We ran GGA-PBEsol on Ta2Ni9Zn (P-3m1) and found that its ρ is 11.44 g/cc and its total density of states (TDOS) at EF is 0.12 per eV per atom.
When LaYCu2Te4 (C2/m) is calculated with HSEsol, the E_form is -1.15 eV atom⁻¹.
We ran GGA-PBE on ferric oxychloride (Pmmn, #59) and found that its ρ is 3.21 g/cc, its formation energy ΔEcp relative to the most competing phases is 0 meV per atom and its energy of cohesion is 4.21 eV atom⁻¹. Experimentally, FeOCl (Pmmn) has a density of 3.606 g/cm³ (single crystal, X-ray density).
When Sc₃B₅C (Cmcm, #63) is calculated with r2SCAN meta-GGA, the ρ is 3.84 g/cc, the formation energy ΔEcp relative to the most competing phases is -2 meV per atom, the energy of cohesion is 6.48 eV atom⁻¹ and the total density of states (TDOS) at EF is 0.25 per eV per atom.